Relaxed structures from a DFT study of Ge on Si's site near the interface of SiO2 on Si0.75Ge0.25(110) strained to Si

They can include metastable forms and reference structures, such as a clean host or a free molecule. Learned potentials proposed many of the starting structures, and made any amorphous part.

A periodic cell (Ge25H6O73Si127), relaxed in HSE06:
231
Lattice="10.8886 0 0 0 11.5491 0 -0.1192 0.8476 31.2664" pbc="T T T"
Si 1.503 0.316 0.638
Si 1.5 4.085 0.568
Si 7.975 6.084 0.634
Si 7.938 2.167 0.661
Si 2.858 6.027 0.694
Si 1.474 7.898 0.658
Si 2.738 9.878 0.724
Si 2.897 2.204 0.805
Si 8.062 9.941 0.804
Si 6.632 0.227 0.879
Si 6.696 4.141 0.856
Si 6.713 8.033 0.856
Si 0.014 0.302 2.516
Si 9.509 2.201 2.47
Si 0.023 4.122 2.473
Si 9.506 6.026 2.466
Ge 0.028 7.951 2.577
Si 9.55 9.925 2.606
Si 4.033 6.044 2.724
Si 4.001 9.904 2.709
Si 5.355 0.247 2.805
Si 4.061 2.181 2.805
Ge 5.415 4.126 2.827
Ge 5.402 7.99 2.809
Si 1.254 0.268 4.545
Si 8.178 2.192 4.471
Si 1.302 4.162 4.496
Si 8.221 6.044 4.492
Si 6.805 0.288 4.623
Si 2.684 6.046 4.616
Si 1.319 7.942 4.614
Ge 2.662 9.901 4.65
Ge 8.205 9.902 4.594
Ge 2.626 2.2 4.656
Si 6.88 4.13 4.667
Si 6.844 7.943 4.676
Si -0.013 0.242 6.51
Ge 9.493 2.168 6.478
Ge 0.004 4.151 6.499
Si 4.108 6.042 6.509
Si 9.525 6.09 6.454
Si 5.485 0.255 6.563
Ge 4.104 2.207 6.589
Si 5.497 4.145 6.559
Si 0.002 7.979 6.55
Si 5.459 7.971 6.572
Si 4.11 9.898 6.569
Si 9.54 9.886 6.567
Ge 8.156 6.064 8.406
Ge 1.38 0.266 8.466
Si 6.83 0.262 8.48
Si 2.736 2.221 8.529
Si 8.159 2.188 8.464
Si 1.369 4.105 8.479
Si 6.812 4.102 8.486
Ge 2.752 6.05 8.481
Si 1.372 7.997 8.472
Si 6.782 8.008 8.516
Si 2.774 9.872 8.508
Si 8.181 9.896 8.48
Si 4.066 2.202 10.446
Si 9.527 2.187 10.384
Si 0.028 4.083 10.405
Si 4.122 6.086 10.435
Ge 9.584 6.062 10.373
Si 0.057 8.021 10.422
Si 9.555 9.901 10.388
Si 0.005 11.82 10.431
Ge 5.451 11.811 10.433
Ge 5.463 4.126 10.452
Si 5.475 7.987 10.471
Si 4.079 9.859 10.474
Si 8.178 2.193 12.311
Si 1.381 4.09 12.332
Si 1.41 11.814 12.334
Si 2.742 2.188 12.366
Si 6.824 4.092 12.41
Ge 8.183 6.049 12.359
Ge 2.726 6.065 12.363
Si 1.36 8.021 12.389
Si 6.794 7.993 12.421
Si 2.755 9.898 12.424
Ge 8.212 9.902 12.359
Si 6.819 11.835 12.389
Ge 9.573 2.22 14.238
Si 9.633 6.04 14.238
Si 4.091 2.168 14.288
Si 0.096 4.139 14.282
Si 5.457 4.069 14.322
Si 0.041 7.978 14.334
Si 9.599 9.892 14.3
Ge 0.105 11.806 14.326
Si 5.447 11.82 14.297
Ge 4.142 6.068 14.357
Si 5.474 8.037 14.377
Si 4.065 9.918 14.41
Ge 8.187 6.003 16.095
Si 2.815 2.169 16.246
Ge 8.209 2.18 16.231
Si 1.516 4.113 16.175
Si 6.778 4.095 16.244
Si 6.957 8.027 16.207
Si 8.213 9.967 16.159
Si 6.782 11.803 16.213
Si 2.791 6.055 16.32
Ge 1.341 7.974 16.369
Si 2.746 9.926 16.417
Si 1.391 11.851 16.353
O 6.347 8.094 17.742
Si 9.537 5.926 18.012
Si 9.665 2.313 18.126
Si 0.189 4.173 18.06
Si 9.432 9.967 18.144
Si 4.163 2.162 18.173
Si 5.487 4.095 18.226
Si 10.666 7.964 18.228
Si 5.496 11.77 18.186
Si 4.031 5.934 18.328
Si -0.036 11.818 18.261
Si 3.952 10.021 18.496
Si 5.115 7.947 18.798
O 8.635 2.747 19.333
O 8.563 5.501 19.282
H 3.247 2.163 19.352
O 0.951 4.277 19.531
O 8.532 10.094 19.519
O 6.508 11.776 19.472
O 6.4 4.086 19.602
O 3.068 5.801 19.639
O 0.763 11.635 19.684
O 3.071 10.463 19.809
Si 7.987 4.115 19.901
Si 7.426 10.848 20.428
Si 1.815 5.262 20.485
Si 0.254 7.921 20.511
Si 1.689 10.7 20.628
O 1.072 9.247 20.95
O 0.967 6.537 20.988
Ge 5.869 8.112 21.137
H 9.823 7.975 21.162
O 6.584 9.732 21.215
O 8.345 4.112 21.444
O 8.085 11.868 21.497
O 2.336 4.455 21.764
O 4.35 8.305 22.019
O 1.821 11.447 22.037
O 6.775 7.105 22.318
O 3.023 2.062 22.639
O 4.845 3.958 22.552
Si 3.264 3.651 22.783
O 6.554 2.023 22.916
Si 8.679 4.62 22.918
Si 7.647 0.841 22.964
O 9.08 6.192 22.964
Si 1.989 0.971 23.227
Si 6.018 3.406 23.54
O 9.902 3.762 23.505
Si 7.94 7.249 23.452
Si 4.3 8.371 23.625
O 8.251 8.845 23.586
O 0.627 1.714 23.673
O 7.288 4.388 23.729
O 6.939 11.187 23.739
O 8.949 1.316 23.767
O 3.047 9.265 24.084
Si 10.128 2.316 24.199
O 4.043 6.882 24.235
O 5.678 8.98 24.23
O 2.891 4.026 24.318
Si 7.106 9.725 24.354
O 2.58 11.78 24.54
O 5.32 3.254 25.004
O 7.777 6.837 25.04
H 0.255 9.249 25.003
O 0.68 10.106 25.004
Si 2.285 10.279 25.078
Si 3.897 3.79 25.573
O 10.054 2.53 25.806
Si 3.57 6.688 25.771
O 1.963 6.894 25.896
O 7.511 9.929 25.907
O 10.252 7.149 26.133
O 9.023 4.885 26.349
O 4.02 5.229 26.309
Si 8.765 6.479 26.273
H 6.59 12.249 26.464
O 3.296 2.681 26.562
O 4.305 7.841 26.614
O 2.833 10.05 26.588
Si 9.421 3.448 26.974
Si 0.758 7.023 26.956
Si 6.73 10.884 26.968
O 5.291 10.244 27.243
Si 4.038 9.267 27.327
O 8.1 7.045 27.631
O 8.096 2.807 27.655
O 1.384 1.314 27.82
O 0.979 8.312 27.891
Si 2.65 2.296 27.974
O 0.801 5.783 27.959
O 10.449 3.586 28.219
O 7.499 10.896 28.387
O 9.878 12.039 28.568
O 2.151 3.651 28.712
O 9.68 9.439 28.736
Si 0.757 4.458 28.849
O 3.729 1.512 28.892
O 3.832 8.868 28.887
Si 7.441 3.369 29.024
O 7.384 4.965 28.957
Si 7.417 6.562 29.002
Si 0.548 12.125 28.982
O 5.918 2.869 29.117
O 5.909 7.144 29.102
Si 0.352 9.189 29.073
O 1.113 10.616 29.148
Si 8.927 10.829 29.082
Si 4.757 7.978 29.875
Si 4.794 2.09 29.955
O 8.3 2.922 30.335
O 8.311 6.998 30.295
O 0.673 1.323 30.416
O 0.534 4.828 30.409
O 0.488 8.521 30.535
O 3.79 6.961 30.684
O 8.809 10.926 30.684
O 5.511 0.934 30.822
O 3.991 3.079 30.949
O 5.507 8.989 30.886
H 3.571 10.75 30.859
H 5.598 5.025 31.011

A periodic cell (Ge24H6O73Si128), relaxed in r2SCAN:
231
Lattice="10.8886 0 0 0 11.5491 0 -0.1192 0.8476 31.2664" pbc="T T T"
Si 1.497 0.321 0.612
Si 7.937 2.165 0.636
Si 1.497 4.093 0.553
Si 7.979 6.086 0.61
Si 1.47 7.9 0.637
Si 2.858 6.03 0.685
Si 2.735 9.882 0.697
Si 2.892 2.208 0.784
Si 6.696 4.143 0.832
Si 6.718 8.037 0.837
Si 8.074 9.941 0.799
Si 6.635 0.223 0.859
Si 0.017 0.302 2.502
Si 9.507 2.201 2.453
Si 0.025 4.122 2.464
Si 9.506 6.029 2.45
Ge 0.03 7.952 2.562
Si 9.551 9.924 2.608
Si 4.036 6.047 2.714
Si 4.001 9.903 2.688
Si 5.356 0.248 2.787
Si 4.056 2.183 2.789
Ge 5.416 4.125 2.806
Ge 5.407 7.992 2.792
Si 1.259 0.269 4.537
Si 8.179 2.192 4.463
Si 1.303 4.159 4.491
Si 8.219 6.044 4.483
Si 6.803 0.287 4.615
Ge 2.631 2.199 4.648
Si 2.686 6.045 4.609
Si 1.319 7.943 4.602
Ge 2.665 9.899 4.635
Ge 8.203 9.901 4.593
Si 6.875 4.129 4.653
Si 6.841 7.944 4.667
Si -0.011 0.242 6.506
Ge 9.493 2.167 6.474
Ge 0.005 4.149 6.497
Si 4.105 6.04 6.51
Si 9.523 6.086 6.453
Si 0.002 7.976 6.545
Si 5.483 0.254 6.559
Ge 4.102 2.205 6.587
Si 5.496 4.142 6.554
Si 5.458 7.969 6.571
Si 4.106 9.896 6.563
Si 9.539 9.886 6.567
Ge 8.156 6.059 8.41
Ge 1.377 0.263 8.468
Si 6.826 0.26 8.482
Si 2.736 2.217 8.53
Si 8.159 2.185 8.464
Si 1.367 4.103 8.481
Si 6.81 4.099 8.487
Ge 2.752 6.046 8.486
Si 1.371 7.991 8.473
Si 6.782 8.001 8.522
Si 2.771 9.87 8.509
Si 8.18 9.892 8.484
Si 9.526 2.182 10.39
Si 0.026 4.081 10.412
Si 4.12 6.079 10.444
Ge 9.579 6.056 10.382
Si 0.055 8.012 10.428
Si 9.552 9.895 10.396
Si 0.005 11.815 10.438
Ge 5.452 11.807 10.44
Si 4.065 2.197 10.452
Ge 5.464 4.121 10.457
Si 5.475 7.981 10.485
Si 4.078 9.857 10.48
Si 8.18 2.187 12.324
Si 1.379 4.087 12.345
Si 1.406 11.808 12.348
Si 2.741 2.183 12.377
Si 6.823 4.088 12.419
Ge 8.181 6.043 12.371
Ge 2.727 6.058 12.375
Si 1.358 8.01 12.399
Si 6.793 7.987 12.445
Si 2.754 9.891 12.437
Ge 8.21 9.895 12.369
Si 6.819 11.827 12.399
Si 4.092 2.163 14.302
Ge 9.573 2.214 14.255
Si 0.095 4.134 14.302
Si 5.458 4.065 14.339
Si 9.623 6.032 14.257
Si 0.038 7.967 14.348
Si 9.595 9.883 14.312
Ge 0.101 11.797 14.343
Si 5.445 11.81 14.312
Ge 4.14 6.062 14.373
Si 5.475 8.026 14.413
Si 4.063 9.906 14.429
Ge 8.176 5.998 16.116
Ge 8.201 2.174 16.242
Si 1.522 4.113 16.198
Si 8.206 9.955 16.172
Si 6.779 11.795 16.234
Si 2.812 2.16 16.263
Si 6.766 4.09 16.275
Si 2.81 6.053 16.35
Si 6.946 8.017 16.266
Ge 1.346 7.962 16.379
Si 2.753 9.908 16.447
Si 1.397 11.835 16.368
O 6.393 8.082 17.821
Si 9.53 5.913 18.028
Si 9.658 2.295 18.132
Si 0.179 4.159 18.072
Si 9.438 9.953 18.148
Si 4.152 2.146 18.198
Si 10.671 7.95 18.237
Si 5.481 11.746 18.203
Si 5.465 4.091 18.263
Si -0.035 11.804 18.272
Si 4.044 5.966 18.374
Si 3.967 9.968 18.532
Si 5.192 7.932 18.941
O 8.618 2.718 19.341
O 8.554 5.483 19.301
H 3.226 2.138 19.372
O 8.539 10.084 19.531
O 6.49 11.759 19.504
O 6.387 4.063 19.641
O 0.926 4.26 19.555
O 3.021 5.835 19.648
O 0.755 11.617 19.706
O 3.078 10.45 19.838
Si 7.979 4.091 19.913
Si 7.433 10.835 20.431
Si 1.784 5.264 20.496
Si 0.238 7.92 20.523
Si 1.691 10.685 20.645
O 0.917 6.522 21.023
O 1.077 9.23 20.984
H 9.797 8.002 21.155
Si 5.904 8.202 21.242
O 6.597 9.68 21.201
O 8.357 4.076 21.456
O 8.083 11.84 21.517
O 2.324 4.458 21.772
O 4.472 8.333 22.023
O 1.829 11.44 22.053
O 6.804 7.228 22.243
O 4.846 3.985 22.549
O 3.046 2.064 22.64
Si 3.265 3.66 22.781
O 6.552 2.036 22.903
Si 8.683 4.63 22.914
O 9.066 6.211 22.917
Si 7.647 0.854 22.97
Si 1.999 0.982 23.226
Si 7.957 7.29 23.419
Si 6.018 3.422 23.533
O 9.915 3.801 23.527
Si 4.338 8.39 23.637
O 8.281 8.881 23.593
O 0.636 1.739 23.657
O 7.286 4.411 23.726
O 8.952 1.348 23.759
O 6.939 11.206 23.764
O 3.083 9.295 24.057
Si 10.141 2.34 24.196
O 4.061 6.892 24.215
O 2.888 4.032 24.319
O 5.714 8.981 24.265
Si 7.138 9.747 24.386
O 2.576 11.799 24.553
O 5.323 3.261 25
O 7.77 6.853 25
H 0.267 9.23 24.982
O 0.687 10.092 24.964
Si 2.289 10.286 25.063
Si 3.898 3.793 25.572
O 10.073 2.534 25.807
Si 3.572 6.693 25.753
O 1.963 6.911 25.857
O 7.544 9.95 25.938
O 10.247 7.157 26.094
Si 8.757 6.487 26.241
O 9.016 4.89 26.322
O 4.019 5.238 26.304
H 6.599 12.263 26.494
O 3.303 2.682 26.562
O 4.308 7.848 26.597
O 2.821 10.047 26.578
Si 0.755 7.027 26.921
Si 9.415 3.454 26.961
Si 6.73 10.895 26.994
O 5.286 10.249 27.225
Si 4.031 9.27 27.318
O 8.083 2.804 27.622
O 8.09 7.056 27.597
O 1.365 1.321 27.787
O 0.803 5.774 27.913
O 0.975 8.313 27.862
Si 2.638 2.292 27.967
O 10.429 3.595 28.221
O 7.472 10.893 28.43
O 9.859 12.042 28.542
O 2.14 3.648 28.71
O 9.668 9.437 28.711
Si 0.749 4.466 28.835
O 3.706 1.494 28.889
O 7.375 4.966 28.92
O 3.817 8.872 28.877
Si 7.426 3.367 28.992
Si 7.412 6.566 28.973
Si 0.345 9.189 29.048
Si 0.532 12.131 28.955
O 5.9 2.863 29.079
O 5.904 7.155 29.075
O 1.102 10.621 29.118
Si 8.923 10.828 29.084
Si 4.787 2.082 29.936
Si 4.754 7.984 29.862
O 8.289 2.915 30.302
O 8.314 7.002 30.264
O 0.66 1.335 30.388
O 0.523 4.856 30.39
O 0.485 8.514 30.51
O 3.793 6.958 30.67
O 8.853 10.925 30.691
O 5.516 0.925 30.796
H 3.564 10.753 30.828
O 3.996 3.081 30.932
O 5.507 9.001 30.867
H 5.6 5.028 30.984

A periodic cell (Ge49H12O146Si255), relaxed in HSE06:
462
Lattice="10.8886 11.5491 0 -10.8886 11.5491 0 -0.1192 0.8476 31.2664" pbc="T T T"
Si 1.499 4.086 0.572
Si -2.919 6.084 0.644
Si -9.387 11.868 0.639
Si 1.496 11.874 0.642
Si 1.506 15.648 0.553
Si -2.922 17.638 0.631
Si 2.852 6.033 0.689
Si 1.464 7.904 0.667
Si -8.153 9.882 0.723
Si 2.727 9.884 0.728
Si -2.954 13.725 0.661
Si 7.935 13.716 0.656
Si 2.862 17.587 0.689
Si 1.471 19.452 0.656
Si -2.827 9.946 0.818
Si 8.058 9.944 0.798
Si -7.991 13.754 0.807
Si 2.896 13.758 0.792
Si -4.178 8.038 0.853
Si 6.705 8.038 0.854
Si -4.257 11.782 0.881
Si 6.624 11.776 0.868
Si -4.201 15.696 0.854
Si 6.691 15.69 0.854
Si 0.005 0.305 2.513
Si -1.389 2.205 2.471
Si 0.016 4.125 2.476
Si -1.391 6.029 2.476
Si 0.004 11.857 2.52
Si -1.387 13.758 2.471
Si 0.019 15.678 2.46
Si -1.392 17.579 2.461
Ge 0.019 7.955 2.586
Si -1.346 9.929 2.623
Ge 0.018 19.505 2.569
Si -1.348 21.478 2.604
Si 4.022 6.048 2.723
Si -6.893 9.907 2.707
Si 3.989 9.908 2.712
Si 4.033 17.598 2.719
Ge -5.49 7.996 2.807
Ge 5.39 7.995 2.806
Si -5.54 11.801 2.805
Si 5.345 11.8 2.796
Si -6.835 13.733 2.81
Si 4.051 13.734 2.798
Ge -5.483 15.68 2.826
Ge 5.409 15.676 2.826
Si 1.288 4.165 4.502
Si -2.68 6.048 4.502
Si -9.647 11.82 4.543
Si -2.723 13.748 4.47
Si 8.165 13.745 4.472
Si 1.291 15.716 4.486
Si -2.681 17.598 4.489
Si 2.671 6.05 4.617
Si 1.305 7.946 4.624
Ge -8.238 9.905 4.645
Ge -2.695 9.908 4.607
Ge 8.191 9.907 4.59
Si -4.094 11.842 4.627
Si 1.24 11.822 4.551
Si 6.791 11.841 4.619
Si 2.674 17.6 4.605
Si 1.307 19.495 4.607
Si -4.054 7.948 4.679
Si 6.831 7.947 4.675
Ge 2.649 9.906 4.654
Ge -8.275 13.752 4.658
Ge 2.614 13.753 4.65
Si -4.023 15.685 4.668
Si 6.868 15.682 4.669
Si -0.029 0.244 6.507
Ge -1.413 2.169 6.481
Ge -0.013 4.154 6.505
Si 4.09 6.046 6.512
Si -1.382 6.092 6.468
Si -0.029 11.794 6.516
Ge -1.413 13.72 6.478
Ge -0.012 15.703 6.489
Si -1.38 17.643 6.451
Si 4.092 17.595 6.499
Si -0.015 19.531 6.542
Si -5.445 7.974 6.573
Si -0.017 7.982 6.559
Si 5.442 7.974 6.572
Si -6.792 9.902 6.564
Si -1.366 9.891 6.584
Si 4.094 9.902 6.574
Si -5.419 11.809 6.565
Si 5.469 11.808 6.561
Ge -6.801 13.76 6.594
Ge 4.087 13.758 6.588
Si -5.409 15.699 6.56
Si 5.48 15.697 6.558
Si -1.365 21.439 6.565
Ge -2.754 6.066 8.422
Ge -2.752 17.617 8.404
Si 1.348 4.112 8.488
Ge 2.73 6.056 8.486
Si -4.127 8.011 8.523
Si 1.35 8.001 8.482
Si 6.761 8.011 8.518
Si -8.136 9.876 8.496
Si -2.731 9.9 8.497
Si 2.753 9.875 8.512
Si 8.16 9.899 8.478
Ge -9.527 11.82 8.462
Si -4.082 11.818 8.488
Ge 1.358 11.817 8.475
Si 6.809 11.815 8.482
Si -2.751 13.741 8.464
Si 8.139 13.74 8.467
Si -8.173 13.776 8.533
Si 2.715 13.771 8.528
Si -4.098 15.656 8.489
Si 1.349 15.657 8.469
Si 6.788 15.652 8.489
Ge 2.731 17.602 8.466
Si 1.353 19.55 8.463
Si -1.383 2.192 10.389
Si 0.005 4.09 10.416
Ge -1.329 6.066 10.395
Si 4.094 6.092 10.444
Si 0.033 8.025 10.435
Si -1.363 9.902 10.412
Si -10.906 11.827 10.424
Ge -5.467 11.818 10.439
Si -0.022 11.818 10.441
Ge 5.426 11.811 10.435
Si -1.385 13.736 10.383
Si 0.005 15.632 10.393
Ge -1.324 17.613 10.37
Si 4.1 17.636 10.416
Si 0.036 19.574 10.413
Si -1.355 21.455 10.385
Si -5.441 7.988 10.474
Si 5.449 7.991 10.474
Si -6.834 9.863 10.459
Si 4.05 9.862 10.482
Si 4.033 13.745 10.453
Si -6.853 13.762 10.456
Ge -5.451 15.682 10.455
Ge 5.434 15.671 10.453
Si -9.5 11.824 12.323
Si -2.741 13.743 12.306
Si 8.156 13.748 12.318
Si 1.357 15.637 12.316
Ge 2.7 17.612 12.333
Si 1.337 4.109 12.36
Ge -2.736 6.056 12.382
Ge 2.695 6.074 12.375
Si -4.13 7.994 12.432
Si 1.322 8.025 12.411
Si 6.774 7.998 12.419
Si -8.158 9.906 12.4
Ge -2.712 9.901 12.386
Si 2.726 9.897 12.437
Ge 8.189 9.909 12.355
Si -4.098 11.838 12.396
Si 1.36 11.799 12.361
Si 6.797 11.84 12.39
Si 2.703 13.723 12.375
Si -8.18 13.754 12.379
Si -4.087 15.647 12.409
Si 6.8 15.644 12.406
Ge -2.728 17.603 12.354
Si 1.34 19.572 12.377
Ge -1.345 13.765 14.228
Si -1.279 17.591 14.232
Ge -1.341 2.226 14.251
Si 0.038 4.167 14.314
Si -1.339 6.069 14.305
Ge -10.806 11.816 14.31
Si -5.46 11.828 14.311
Si 5.431 11.823 14.302
Si -6.817 13.726 14.293
Si 4.068 13.716 14.286
Si -5.449 15.625 14.326
Si 5.434 15.617 14.314
Si 0.061 15.681 14.255
Ge 4.114 17.613 14.319
Si 0.016 19.53 14.319
Si -1.307 21.448 14.292
Ge 4.124 6.074 14.362
Si -5.454 8.036 14.385
Si -0.008 7.982 14.359
Si 5.461 8.04 14.38
Si -6.845 9.923 14.376
Si -1.389 9.861 14.376
Si 4.049 9.919 14.415
Ge 0.034 11.775 14.355
Si 1.476 15.649 16.135
Ge -2.709 17.558 16.104
Si 1.493 4.119 16.181
Ge -2.811 6.058 16.178
Si 6.952 8.035 16.208
Si -2.813 9.902 16.248
Si 8.208 9.975 16.159
Si -4.123 11.825 16.236
Si 6.771 11.807 16.217
Ge -2.683 13.745 16.234
Si 2.79 13.716 16.242
Si 6.752 15.635 16.242
Si -4.124 15.652 16.249
Si 2.769 6.061 16.323
Si -9.512 11.857 16.325
Si -8.091 13.728 16.251
Ge 8.201 13.732 16.256
Si 2.746 17.584 16.257
Ge 1.323 19.521 16.344
Si -4.201 8.017 16.384
Ge 1.317 7.979 16.379
Si -8.165 9.928 16.362
Si 2.726 9.927 16.418
Si 1.37 11.849 16.351
O 6.339 8.11 17.741
Si -1.376 5.937 18.033
Si -1.35 17.482 18.02
Si 0.173 4.186 18.068
Si -1.22 13.881 18.131
Si 0.202 15.739 18.051
Si -1.454 21.525 18.146
Si -1.225 2.315 18.161
Si -0.24 7.974 18.245
Si -1.487 9.973 18.156
Si -5.424 11.795 18.194
Si 5.481 11.773 18.187
Si -6.747 13.735 18.189
Si 4.138 13.708 18.175
Si 5.459 15.641 18.208
Si -5.413 15.66 18.231
Si 4.048 17.52 18.2
Si -0.22 19.521 18.222
Si 4.02 5.948 18.323
Si -0.057 11.823 18.253
Si -0.015 23.364 18.251
Si -5.605 7.941 18.369
Si -6.882 9.977 18.369
Si 3.937 10.026 18.493
Si 5.104 7.956 18.794
O -2.294 5.498 19.332
O -2.268 14.3 19.329
O -2.322 17.056 19.292
H -7.666 13.741 19.365
H 3.222 13.692 19.352
O 8.652 14.3 19.385
O 0.938 4.306 19.539
O 8.527 10.103 19.516
O -4.453 11.728 19.519
O 6.494 11.78 19.475
O 1.057 15.868 19.466
O 3.058 5.827 19.636
O -2.358 10.12 19.551
O -10.01 11.605 19.615
O 6.398 15.634 19.566
O -4.495 15.652 19.606
O 3.128 17.487 19.559
O -7.749 10.293 19.747
O 0.731 11.627 19.682
O -4.802 7.686 19.803
O 3.051 10.469 19.803
Si -2.917 4.122 19.92
Si -2.908 15.67 19.904
Si 7.419 10.851 20.425
Si 1.914 16.867 20.415
Si 1.813 5.283 20.49
Si 0.25 7.934 20.527
Si -3.462 10.869 20.455
Si 0.287 19.469 20.5
Si -9.108 10.654 20.569
Si 1.674 10.711 20.627
O 0.968 6.555 21.007
O 1.062 9.262 20.974
O 1.023 18.094 20.965
O 1.09 20.799 20.955
Ge 5.864 8.111 21.13
H -1.07 7.984 21.181
O 6.579 9.732 21.211
H -1.028 19.502 21.163
Si -4.778 8.203 21.33
O -4.232 9.724 21.295
O -2.544 15.653 21.448
O -2.622 4.145 21.478
O -2.815 11.91 21.503
O 8.081 11.866 21.498
O 2.467 16.044 21.674
O 2.357 4.479 21.763
O -6.254 8.238 22.008
O 4.346 8.304 22.015
O -8.943 11.443 21.957
O 1.821 11.481 22.022
O -3.899 7.232 22.301
O -4.117 18.654 22.313
O -7.846 13.634 22.617
O 3.053 13.637 22.603
O -6.019 15.518 22.566
O 4.915 15.514 22.557
Si 3.325 15.223 22.738
Si -7.606 15.22 22.781
Si -2.19 4.6 22.942
Si -2.195 16.177 22.913
O -1.806 17.752 22.949
O -1.717 6.155 23.024
Si -3.212 12.407 22.989
Si 7.664 12.371 22.976
O -4.336 13.559 22.971
O 6.606 13.583 22.954
Si -8.854 12.504 23.17
Si 2.02 12.552 23.209
Si -2.948 18.804 23.442
O -0.973 3.691 23.457
Si -2.792 7.276 23.5
O -0.955 15.343 23.5
O 0.649 1.653 23.63
Si -6.437 8.352 23.613
Si 4.297 8.372 23.62
Si -4.856 14.964 23.563
Si 6.059 14.961 23.574
O -2.64 20.4 23.573
O -2.468 8.867 23.677
O 6.921 11.18 23.735
O 0.67 13.305 23.678
O -3.576 15.933 23.74
O -3.561 4.393 23.797
O -3.855 11.175 23.777
O 8.981 12.792 23.787
O -1.897 12.9 23.752
O -7.671 9.299 23.987
O 3.049 9.273 24.076
Si -0.73 2.262 24.18
O 4.037 6.885 24.234
O -5.06 8.934 24.25
O 5.678 8.97 24.228
Si -0.722 13.9 24.197
O 4.108 18.432 24.218
O 2.904 4.035 24.318
Si 7.103 9.72 24.349
O 2.919 15.602 24.267
Si -3.655 9.726 24.413
O -8.261 11.769 24.486
O 2.621 11.801 24.513
H 0.394 20.687 24.821
O 0.783 21.56 24.852
H 0.258 9.31 25.016
O 0.696 10.16 24.991
Si -8.515 10.251 24.988
O -5.556 14.826 25.026
O 5.323 14.805 25.018
O -3.102 18.396 25.032
O -3.064 6.847 25.058
Si 2.303 10.307 25.062
Si 3.887 15.345 25.548
Si -6.986 15.353 25.58
Si 3.594 18.247 25.746
O -0.804 2.519 25.786
Si 3.581 6.701 25.775
O -0.813 14.105 25.804
O 1.977 6.908 25.915
O 7.513 9.924 25.901
O 1.989 18.497 25.851
O -3.296 9.95 25.97
O -0.62 18.702 26.119
O -0.614 7.151 26.154
O -1.83 4.876 26.346
O 4.025 5.242 26.318
Si -2.09 6.47 26.298
O -1.862 16.448 26.345
O 4.002 16.781 26.292
Si -2.113 18.043 26.267
O -8.016 10.019 26.515
H -4.26 12.266 26.486
H 6.618 12.256 26.457
O 3.256 14.241 26.525
O -6.537 7.834 26.593
O 4.322 7.86 26.606
O 2.844 10.069 26.575
O -7.589 14.239 26.561
Si 0.784 18.588 26.925
Si -1.438 3.432 26.961
Si 0.778 7.032 26.978
Si -4.129 10.902 26.998
Si 6.743 10.889 26.962
Si -1.457 15.016 26.972
O -5.572 10.25 27.207
O 5.297 10.267 27.238
Si -6.818 9.263 27.294
Si 4.047 9.285 27.318
O -2.767 7.034 27.647
O 8.122 14.352 27.648
O -2.778 18.606 27.626
O -2.778 14.368 27.656
O -9.494 12.867 27.819
O 1.379 12.867 27.82
O 0.985 8.328 27.906
O 0.862 17.329 27.904
O 0.995 19.865 27.878
O 0.82 5.793 27.983
Si -8.228 13.848 27.975
Si 2.649 13.848 27.954
O -0.409 3.578 28.204
O -0.429 15.165 28.216
O -3.402 10.915 28.439
O 7.512 10.893 28.38
O -1.015 12.05 28.577
O 9.889 12.037 28.565
O 2.168 3.654 28.719
O -1.214 9.452 28.744
O 2.164 15.199 28.708
O -1.196 20.989 28.729
Si 0.783 16.028 28.828
Si 0.772 4.456 28.854
O -7.032 8.876 28.855
O 3.835 8.882 28.876
O -7.146 13.062 28.887
O 3.745 13.068 28.854
O -3.506 16.525 28.947
O -3.496 4.958 28.956
Si -3.463 6.554 29.013
Si -10.33 12.125 28.979
Si 0.544 12.137 28.988
Si -3.441 14.93 29.022
Si 7.458 14.911 29.016
Si -3.471 18.122 28.994
O -4.97 7.141 29.101
Si 0.348 9.201 29.085
Si -1.96 10.841 29.108
Si 8.937 10.826 29.079
O -4.963 14.422 29.117
O 5.934 14.411 29.106
O -4.98 18.704 29.093
Si 0.366 20.739 29.062
O 1.127 22.166 29.136
O 1.108 10.628 29.161
Si -6.123 7.986 29.862
Si 4.755 7.988 29.867
Si 4.798 13.637 29.935
Si -6.087 13.642 29.955
O -2.574 6.992 30.307
O -2.585 14.488 30.336
O 8.309 14.467 30.332
O -2.583 18.556 30.292
O 0.531 4.813 30.413
O -10.21 12.871 30.413
O 0.67 12.887 30.419
O 0.557 16.419 30.381
O 0.477 8.528 30.545
O 0.502 20.069 30.523
O 3.781 6.975 30.676
O -2.057 10.935 30.71
O 8.812 10.922 30.68
O 3.784 18.53 30.669
O -5.371 12.484 30.82
O 5.509 12.479 30.806
O -5.376 8.995 30.876
O 5.503 8.996 30.881
H -7.322 10.754 30.855
H 3.56 10.755 30.863
O 3.988 14.619 30.93
O -6.895 14.625 30.95
H -5.297 16.578 31.008
H 5.593 16.578 31.009
